{"compound": "monoclinic Pt8PdAu3", "space_group": "C2/m", "method": "EAM (force field)", "bulk modulus K [GPa]": 228}
{"compound": "tetragonal CaBeSi2N4", "space_group": "I-4", "method": "GGA-PBEsol", "bulk modulus K [GPa]": 159}
{"compound": "tetragonal MgPdZn2", "space_group": "I4/mmm", "method": "PET-MAD-S 1.6 (machine-learned potential)", "bulk modulus K [GPa]": 92}
{"compound": "monoclinic Be2TeO", "space_group": "Cm", "method": "r²SCAN", "bulk modulus K [GPa]": 54}
{"compound": "orthorhombic SrCu2Si2", "space_group": "Fmmm", "method": "GGA-PBEsol", "bulk modulus K [GPa]": 95}
{"compound": "monoclinic Au2AgCuIn2", "space_group": "C2", "method": "GGA-PBEsol", "bulk modulus K [GPa]": 108}
{"compound": "tetragonal KGaTe2", "space_group": "I4/mcm", "method": "PET-OMAD-S (machine-learned potential)", "bulk modulus K [GPa]": 21}
{"compound": "rhombohedral CdScS2", "space_group": "R-3m", "method": "HSE", "bulk modulus K [GPa]": 44}
{"compound": "triclinic I8BrCl3", "space_group": "P1", "method": "PET-OMAD-S+D3(BJ) (machine-learned potential)", "bulk modulus K [GPa]": 12}
{"compound": "tetragonal MoInO4", "space_group": "I41md", "method": "GGA-PBEsol", "bulk modulus K [GPa]": 198}
{"compound": "trigonal NaLi2YP2", "space_group": "P-3m1", "method": "MACE-MPA-0 (machine-learned potential)", "bulk modulus K [GPa]": 52}
{"compound": "ZrAg5O3", "space_group": "P31m", "method": "SevenNet-0 (machine-learned potential)", "bulk modulus K [GPa]": 76}
{"compound": "tetragonal HfGeSe4", "space_group": "I41/a", "method": "SevenNet-l3i5 (machine-learned potential)", "bulk modulus K [GPa]": 71}
{"compound": "tetragonal BaCaW2O8", "space_group": "I-4", "method": "r²SCAN", "bulk modulus K [GPa]": 71}
{"compound": "Na3H2F", "space_group": "P-3m1", "method": "PET-MAD-S 1.6 (machine-learned potential)", "bulk modulus K [GPa]": 28}
{"compound": "NaLiGa2Te4", "space_group": "I-4", "method": "GGA-PBEsol", "bulk modulus K [GPa]": 26}
{"compound": "CsYO2", "space_group": "R-3m", "method": "GGA-PBEsol", "bulk modulus K [GPa]": 87}
{"compound": "cubic Cs2SrZnBr6", "space_group": "Fm-3m", "method": "GGA-PBEsol", "bulk modulus K [GPa]": 25}
{"compound": "monoclinic Pb6S3Se2Te", "space_group": "C2/m", "method": "PET-MAD-S 1.6 (machine-learned potential)", "bulk modulus K [GPa]": 38}
{"compound": "tetragonal Zn4SSe2Te", "space_group": "I-42m", "method": "AM05+U", "bulk modulus K [GPa]": 61}
{"compound": "trigonal HfWTiN3", "space_group": "P-3m1", "method": "GGA-PBEsol", "bulk modulus K [GPa]": 316}
{"compound": "Sc2SiO5", "space_group": "Cmc21", "method": "HSE", "bulk modulus K [GPa]": 136}
{"compound": "monoclinic Na2YBiO4", "space_group": "P2/m", "method": "HSE", "bulk modulus K [GPa]": 83}
{"compound": "half-Heusler ZrRhBi", "method": "GGA-PBEsol", "bulk modulus K [GPa]": 137}